Calculated properties

At the HISS level, CaInSiH [P3m1] (cell parameters taken from CaInGeH) shows a calculated energy gap of 1.06 eV.